Relaxed structures from a DFT study of Au on Ga's site at the As core of the Lomer edge dislocation in GaAs (F-43m)

They can include metastable forms and reference structures, such as a clean host or a free molecule. Learned potentials proposed many of the starting structures, and made any amorphous part.

The defect in the dipole's cell (As280AuGa279, charge -1, net moment 1 μB), relaxed in r2SCAN:
560
Lattice="19.9079 -20.1493 -2.0116 19.9108 20.1493 1.9971 0 0 16.0337" pbc="T T T"
Ga 19.951 -18.003 -0.01
As 22.05 -16.567 -0.008
As 18.08 -16.51 -0.008
Ga 24.439 -12.283 -0.01
Ga 20.451 -12.248 -0.009
Ga 16.557 -12.136 -0.008
Ga 12.648 -12.023 0.022
As 26.516 -10.882 -0.01
As 18.545 -10.75 -0.01
As 22.463 -10.81 -0.01
As 10.616 -10.727 0.013
As 14.644 -10.683 -0.012
Ga 8.634 -6.691 0.001
Ga 12.597 -6.69 -0.001
Ga 16.501 -6.568 -0.004
Ga 20.372 -6.475 -0.008
Ga 24.384 -6.464 -0.008
Ga 28.472 -6.373 -0.01
Ga 32.579 -6.373 -0.011
As 10.615 -5.373 -0.003
As 6.729 -5.234 -0.002
As 14.502 -5.234 -0.004
As 18.357 -5.039 -0.007
As 22.322 -5.026 -0.008
As 26.361 -4.969 -0.006
As 34.689 -4.97 -0.008
As 30.525 -4.849 -0.008
Ga 9.398 -1.245 -0.004
Ga 11.833 -1.245 -0.004
Ga 5.552 -0.829 -0.002
Ga 15.678 -0.828 -0.007
Ga 1.537 -0.745 -0.001
Ga 19.694 -0.744 -0.008
Ga 23.733 -0.699 -0.011
Ga 37.318 -0.699 -0.016
Ga 27.837 -0.614 -0.016
Ga 33.215 -0.615 -0.019
As 30.529 4.349 1.923
As 19.554 -19.403 1.997
Ga 18.347 -15.099 1.997
Ga 22.286 -15.144 1.996
As 20.371 -13.67 1.996
As 24.366 -13.736 1.995
As 16.562 -13.509 1.998
Ga 10.615 -9.366 2
Ga 18.536 -9.361 1.997
Ga 22.46 -9.365 1.995
Ga 26.504 -9.391 1.994
Ga 30.525 -9.4 1.993
Ga 14.63 -9.347 1.998
As 8.609 -8.036 2.001
As 12.621 -8.036 1.999
As 16.58 -7.939 1.998
As 20.476 -7.899 1.996
As 24.469 -7.926 1.995
As 28.514 -7.872 1.994
Ga 10.615 -4.038 2
Ga 6.845 -3.872 2.001
Ga 14.387 -3.872 1.999
Ga 18.164 -3.626 1.997
Ga 22.137 -3.593 1.996
Ga 26.233 -3.506 1.997
Ga 34.818 -3.506 1.995
Ga 30.526 -3.345 1.995
As 8.791 -2.519 2
As 12.439 -2.52 2
As 5.121 -2.221 2.002
As 16.11 -2.22 1.997
As 20.051 -2.149 1.997
As 24.063 -2.114 1.996
As 36.987 -2.114 1.991
As 28.231 -2.004 2.001
As 32.82 -2.003 1.999
Ga 8.183 1.905 2.001
Ga 13.049 1.905 1.998
Ga 4.056 2.094 2.002
Ga 17.177 2.094 1.996
Ga 21.191 2.146 1.994
Ga 25.133 2.207 1.988
Ga 35.92 2.207 1.982
Ga 32.238 2.748 1.979
Ga 28.817 2.751 1.982
As 10.616 3.103 2
As 6.243 3.464 2.002
As 14.988 3.464 1.999
As 19.09 3.582 1.998
As 23.062 3.638 1.997
As 26.756 3.941 1.992
As 34.297 3.941 1.988
Ga 8.603 7.718 2.001
Ga 12.631 7.717 1.999
Ga 16.703 7.866 1.998
Ga 20.691 7.901 1.996
Ga 24.585 8.012 1.994
Ga 28.495 8.126 2.021
As 10.617 9.244 2
As 14.625 9.266 1.999
As 18.679 9.338 1.998
As 22.597 9.399 1.993
As 26.498 9.466 1.989
Ga 24.641 13.581 1.997
Ga 16.759 13.685 2.001
Ga 20.769 13.673 1.998
As 18.82 15.123 1.998
As 22.784 15.11 1.997
Ga 19.951 -18.004 4.003
As 22.051 -16.567 4
As 18.08 -16.51 4
Ga 24.439 -12.283 4
Ga 20.451 -12.248 4.002
Ga 16.557 -12.137 4.004
Ga 12.647 -12.023 3.975
As 26.516 -10.882 3.999
As 18.545 -10.75 4.005
As 22.463 -10.81 4
As 10.615 -10.727 3.987
As 14.643 -10.683 4.007
Ga 8.634 -6.691 4.001
Ga 12.597 -6.69 3.999
Ga 16.501 -6.568 4
Ga 20.372 -6.475 4
Ga 24.384 -6.463 3.999
Ga 28.473 -6.371 3.998
Ga 32.578 -6.371 3.997
As 10.614 -5.372 4.002
As 6.729 -5.234 4.004
As 14.502 -5.234 4.002
As 18.357 -5.039 4
As 22.322 -5.026 4
As 26.362 -4.968 3.998
As 34.689 -4.969 3.996
As 30.525 -4.846 3.997
Ga 9.398 -1.245 4.003
Ga 11.833 -1.245 4.003
Ga 5.552 -0.828 4.006
Ga 15.678 -0.828 4.001
Ga 1.537 -0.742 4.007
Ga 19.695 -0.742 4.001
Ga 23.735 -0.691 4
Ga 37.316 -0.691 3.994
Ga 27.844 -0.57 3.998
Ga 33.207 -0.57 3.995
As 7.75 0.524 4.006
As 13.48 0.524 4.002
As 3.678 0.691 4.008
As 17.553 0.691 4.001
As 21.586 0.747 4
As 25.624 0.826 4
As 35.428 0.827 3.994
As 29.285 1.412 3.998
As 31.768 1.414 3.997
Ga 10.616 4.63 4.005
Ga 6.414 4.907 4.006
Ga 14.819 4.906 4.003
Ga 18.854 5.005 4.002
Ga 22.794 5.05 4.001
Ga 26.566 5.3 3.998
Ga 34.487 5.298 3.996
Au 30.524 5.652 4.001
As 8.588 6.212 4.005
As 12.645 6.212 4.004
As 16.774 6.412 4.003
As 20.769 6.478 4.001
As 24.578 6.639 3.999
As 28.382 6.791 3.999
As 32.669 6.787 3.996
Ga 14.638 10.758 4.004
Ga 18.682 10.783 4.003
Ga 22.606 10.788 4
Ga 26.512 10.801 3.998
As 16.673 12.222 4.004
As 20.666 12.25 4.001
As 24.562 12.21 3.999
As 12.628 12.277 4.005
Ga 22.978 16.523 4.001
Ga 19.006 16.556 4.002
As 21.09 18.001 4.001
As 19.554 -19.406 6.006
Ga 18.292 -15.094 6.004
Ga 22.26 -15.143 6.004
As 20.333 -13.673 6.005
As 24.35 -13.739 6.003
As 16.481 -13.515 6.008
Ga 10.615 -9.369 5.983
Ga 18.537 -9.358 6.007
Ga 22.461 -9.364 6.004
Ga 26.504 -9.391 6.003
Ga 30.525 -9.399 6.001
Ga 14.633 -9.334 6.003
As 8.611 -8.034 6.003
As 12.618 -8.034 6.001
As 16.584 -7.931 6.006
As 20.477 -7.897 6.006
As 24.469 -7.926 6.003
As 28.514 -7.872 6.001
Ga 10.615 -4.038 6.005
Ga 6.845 -3.872 6.007
Ga 14.386 -3.872 6.005
Ga 18.163 -3.626 6.004
Ga 22.136 -3.593 6.003
Ga 26.233 -3.505 5.999
Ga 34.818 -3.506 5.997
Ga 30.526 -3.345 5.999
As 8.791 -2.519 6.007
As 12.44 -2.52 6.007
As 5.121 -2.221 6.01
As 16.11 -2.22 6.005
As 20.051 -2.149 6.004
As 24.062 -2.114 6.003
As 36.987 -2.114 5.998
As 28.231 -2.003 5.995
As 32.82 -2.003 5.993
Ga 8.183 1.904 6.011
Ga 13.048 1.904 6.008
Ga 4.056 2.093 6.013
Ga 17.177 2.093 6.006
Ga 21.19 2.145 6.007
Ga 25.134 2.207 6.012
Ga 35.92 2.207 6.006
Ga 28.815 2.748 6.014
Ga 32.239 2.747 6.014
As 10.616 3.103 6.009
As 6.244 3.464 6.01
As 14.988 3.463 6.007
As 19.09 3.582 6.006
As 23.062 3.638 6.005
As 26.755 3.941 6.005
As 34.298 3.941 6.004
Ga 8.603 7.718 6.01
Ga 12.631 7.718 6.009
Ga 16.702 7.866 6.008
Ga 20.691 7.901 6.007
Ga 24.584 8.012 6.005
Ga 28.493 8.127 5.975
As 10.617 9.244 6.009
As 14.625 9.267 6.008
As 18.678 9.339 6.008
As 22.597 9.399 6.007
As 26.497 9.467 6.009
Ga 24.641 13.581 6.001
Ga 16.758 13.685 6.007
Ga 20.769 13.674 6.005
As 18.82 15.123 6.006
As 22.784 15.11 6.004
As 30.527 4.346 6.077
Ga 19.946 -18.004 8.009
As 22.044 -16.568 8.008
As 18.071 -16.511 8.008
Ga 24.434 -12.284 8.007
Ga 20.442 -12.25 8.009
Ga 16.547 -12.14 8.011
Ga 12.639 -11.973 8.009
As 26.513 -10.884 8.006
As 18.536 -10.753 8.011
As 22.457 -10.812 8.007
As 10.615 -10.677 8.011
As 14.645 -10.671 8.012
Ga 8.636 -6.689 8.006
Ga 12.594 -6.688 8.004
Ga 16.502 -6.563 8.009
Ga 20.373 -6.474 8.009
Ga 24.384 -6.463 8.005
Ga 28.472 -6.373 8.005
Ga 32.579 -6.373 8.004
As 10.614 -5.369 8.01
As 6.73 -5.234 8.011
As 14.5 -5.234 8.009
As 18.358 -5.036 8.009
As 22.322 -5.025 8.008
As 26.361 -4.969 8.002
As 34.689 -4.969 8
As 30.525 -4.849 8.002
Ga 9.398 -1.247 8.012
Ga 11.833 -1.247 8.013
Ga 5.553 -0.83 8.016
Ga 15.677 -0.83 8.011
Ga 1.538 -0.745 8.017
Ga 19.693 -0.745 8.01
Ga 23.732 -0.699 8.01
Ga 37.318 -0.698 8.005
Ga 27.835 -0.614 8.013
Ga 33.216 -0.614 8.01
As 7.75 0.522 8.015
As 13.48 0.522 8.011
As 3.679 0.688 8.017
As 17.552 0.689 8.01
As 21.586 0.742 8.01
As 25.625 0.813 8.012
As 35.426 0.814 8.006
As 29.281 1.354 8.002
As 31.772 1.354 8.002
Ga 10.616 4.63 8.013
Ga 6.404 4.907 8.014
Ga 14.829 4.907 8.011
Ga 18.881 5.006 8.01
Ga 22.85 5.054 8.008
Ga 26.68 5.312 8.008
Ga 34.372 5.313 8.005
As 8.583 6.212 8.014
As 12.65 6.211 8.012
As 16.791 6.41 8.011
As 20.808 6.476 8.01
As 24.66 6.633 8.009
As 28.517 6.84 8.014
As 32.535 6.841 8.013
Ga 14.638 10.758 8.012
Ga 18.681 10.784 8.012
Ga 22.604 10.791 8.01
Ga 26.506 10.816 8.005
As 16.672 12.223 8.011
As 24.556 12.219 8.008
As 12.628 12.277 8.012
As 20.664 12.252 8.011
Ga 22.978 16.523 8.008
Ga 19.006 16.556 8.01
As 21.091 18.001 8.008
Ga 30.526 5.572 8.074
As 19.551 -19.405 10.014
Ga 18.288 -15.095 10.014
Ga 22.257 -15.143 10.013
As 20.329 -13.673 10.013
As 24.347 -13.739 10.011
As 16.475 -13.518 10.015
Ga 18.534 -9.36 10.014
Ga 22.459 -9.365 10.011
Ga 26.503 -9.393 10.01
Ga 30.525 -9.401 10.009
Ga 10.615 -9.338 10.016
Ga 14.632 -9.328 10.014
As 8.606 -8.021 10.017
As 12.624 -8.02 10.015
As 16.584 -7.929 10.014
As 20.475 -7.899 10.012
As 24.468 -7.927 10.009
As 28.513 -7.874 10.008
Ga 10.615 -4.04 10.017
Ga 6.847 -3.876 10.018
Ga 14.384 -3.876 10.016
Ga 18.162 -3.626 10.014
Ga 22.134 -3.596 10.013
Ga 26.225 -3.52 10.011
Ga 34.826 -3.521 10.009
Ga 30.526 -3.362 10.012
As 8.792 -2.52 10.017
As 12.439 -2.522 10.017
As 5.123 -2.223 10.02
As 16.107 -2.223 10.015
As 20.05 -2.15 10.014
As 24.061 -2.119 10.013
As 36.989 -2.119 10.009
As 28.227 -2.029 10.012
As 32.824 -2.029 10.01
Ga 8.181 1.904 10.019
Ga 13.05 1.904 10.015
Ga 4.052 2.094 10.02
Ga 17.18 2.094 10.014
Ga 21.195 2.145 10.013
Ga 25.135 2.206 10.012
Ga 35.917 2.206 10.006
Ga 28.793 2.676 10.012
Ga 32.259 2.677 10.011
As 10.616 3.103 10.017
As 6.24 3.464 10.019
As 14.992 3.463 10.015
As 19.097 3.581 10.014
As 23.07 3.637 10.013
As 26.772 3.933 10.011
As 34.28 3.934 10.008
Ga 8.601 7.718 10.018
Ga 12.632 7.717 10.016
Ga 16.708 7.865 10.015
Ga 20.7 7.899 10.014
Ga 24.594 8.008 10.012
Ga 28.502 8.176 10.008
As 10.617 9.243 10.017
As 14.628 9.265 10.016
As 18.685 9.336 10.015
As 22.606 9.396 10.013
As 26.495 9.478 10.013
Ga 24.639 13.586 10.011
Ga 16.758 13.685 10.014
Ga 20.769 13.675 10.014
As 18.819 15.124 10.014
As 22.782 15.113 10.013
As 30.526 4.27 10.052
Ga 19.946 -18.003 12.018
As 22.044 -16.568 12.017
As 18.071 -16.511 12.018
Ga 24.434 -12.284 12.015
Ga 20.443 -12.249 12.017
Ga 16.547 -12.14 12.019
Ga 12.639 -11.972 12.022
As 26.513 -10.883 12.015
As 18.536 -10.753 12.017
As 22.457 -10.811 12.015
As 10.615 -10.676 12.022
As 14.645 -10.67 12.017
Ga 8.636 -6.69 12.029
Ga 12.594 -6.689 12.027
Ga 16.501 -6.565 12.02
Ga 20.371 -6.476 12.016
Ga 24.381 -6.469 12.015
Ga 28.47 -6.379 12.014
Ga 32.58 -6.379 12.013
As 10.614 -5.37 12.023
As 6.73 -5.234 12.024
As 14.5 -5.234 12.023
As 18.358 -5.038 12.018
As 22.321 -5.028 12.016
As 26.358 -4.977 12.014
As 34.692 -4.978 12.012
As 30.525 -4.859 12.014
Ga 9.398 -1.246 12.021
Ga 11.833 -1.247 12.022
Ga 5.552 -0.83 12.024
Ga 15.678 -0.829 12.019
Ga 1.536 -0.744 12.025
Ga 19.695 -0.744 12.018
Ga 23.733 -0.698 12.017
Ga 37.317 -0.698 12.012
Ga 27.825 -0.626 12.015
Ga 33.226 -0.626 12.013
As 7.75 0.523 12.023
As 13.481 0.523 12.02
As 3.677 0.689 12.024
As 17.554 0.69 12.018
As 21.588 0.744 12.017
As 25.627 0.815 12.017
As 35.425 0.817 12.011
As 29.282 1.336 12.015
As 31.771 1.337 12.014
Ga 10.616 4.63 12.021
Ga 6.402 4.907 12.023
Ga 14.831 4.907 12.019
Ga 18.885 5.006 12.018
Ga 22.854 5.053 12.018
Ga 26.685 5.305 12.016
Ga 34.368 5.306 12.013
Ga 30.526 5.594 12.014
As 8.582 6.212 12.022
As 12.651 6.211 12.021
As 16.793 6.41 12.019
As 20.813 6.475 12.018
As 24.666 6.631 12.016
As 28.512 6.847 12.016
As 32.54 6.847 12.013
Ga 14.639 10.756 12.019
Ga 18.683 10.783 12.018
Ga 22.607 10.789 12.016
Ga 26.509 10.82 12.016
As 16.674 12.221 12.018
As 24.557 12.22 12.016
As 12.629 12.275 12.019
As 20.666 12.25 12.017
Ga 22.979 16.524 12.018
Ga 19.008 16.554 12.02
As 21.091 18 12.018
As 19.553 -19.406 14.021
Ga 18.292 -15.093 14.023
Ga 22.26 -15.143 14.021
As 20.333 -13.672 14.021
As 24.35 -13.738 14.019
As 16.481 -13.515 14.022
Ga 18.537 -9.359 14.021
Ga 22.461 -9.365 14.02
Ga 26.504 -9.392 14.019
Ga 30.525 -9.401 14.018
Ga 14.633 -9.333 14.026
As 8.611 -8.035 14.032
As 12.618 -8.034 14.03
As 16.585 -7.932 14.023
As 20.477 -7.897 14.02
As 24.469 -7.926 14.021
As 28.513 -7.874 14.02
Ga 10.615 -4.039 14.028
Ga 6.845 -3.873 14.028
Ga 14.386 -3.872 14.026
Ga 18.163 -3.627 14.022
Ga 22.134 -3.597 14.02
Ga 26.225 -3.521 14.018
Ga 34.826 -3.522 14.016
Ga 30.526 -3.363 14.016
As 8.791 -2.519 14.026
As 12.439 -2.521 14.026
As 5.121 -2.222 14.028
As 16.109 -2.221 14.023
As 20.05 -2.15 14.022
As 24.061 -2.12 14.02
As 36.989 -2.12 14.014
As 28.227 -2.03 14.018
As 32.824 -2.03 14.015
Ga 8.181 1.904 14.027
Ga 13.051 1.905 14.024
Ga 4.052 2.094 14.028
Ga 17.18 2.094 14.022
Ga 21.195 2.146 14.022
Ga 25.135 2.206 14.022
Ga 35.917 2.207 14.016
Ga 28.794 2.677 14.018
Ga 32.259 2.678 14.016
As 10.616 3.103 14.025
As 6.24 3.464 14.027
As 14.992 3.463 14.024
As 19.097 3.582 14.023
As 23.07 3.637 14.023
As 26.772 3.933 14.02
As 34.28 3.934 14.018
As 30.526 4.27 13.977
Ga 8.601 7.718 14.026
Ga 12.633 7.718 14.025
Ga 16.708 7.865 14.023
Ga 20.699 7.9 14.022
Ga 24.594 8.009 14.02
Ga 28.503 8.176 14.022
As 10.617 9.243 14.025
As 14.628 9.266 14.024
As 18.684 9.337 14.023
As 22.605 9.397 14.02
As 26.496 9.478 14.019
Ga 24.64 13.585 14.021
Ga 16.761 13.68 14.023
Ga 20.77 13.673 14.022
As 18.82 15.121 14.022
As 22.783 15.112 14.021
Ga 10.615 -9.369 14.051
As 7.75 0.523 16.031
As 13.481 0.524 16.028
As 3.678 0.689 16.032
As 17.553 0.69 16.026
As 21.586 0.743 16.025
As 25.626 0.813 16.022
As 35.425 0.813 16.016
As 29.282 1.355 16.028
As 31.771 1.355 16.025
Ga 10.616 4.63 16.029
Ga 6.404 4.907 16.031
Ga 14.829 4.907 16.028
Ga 18.881 5.007 16.027
Ga 22.85 5.055 16.027
Ga 26.681 5.313 16.023
Ga 34.371 5.314 16.021
Ga 30.527 5.569 15.957
As 8.583 6.212 16.03
As 12.65 6.212 16.029
As 16.791 6.411 16.027
As 20.808 6.476 16.026
As 24.661 6.634 16.023
As 28.518 6.84 16.016
As 32.534 6.841 16.013
Ga 14.638 10.757 16.029
Ga 18.681 10.784 16.027
Ga 22.604 10.791 16.024
Ga 26.507 10.815 16.027
As 16.673 12.222 16.029
As 24.556 12.218 16.024
As 12.629 12.275 16.03
As 20.664 12.251 16.025
Ga 22.979 16.521 16.026
Ga 19.008 16.552 16.026
As 21.091 17.999 16.026
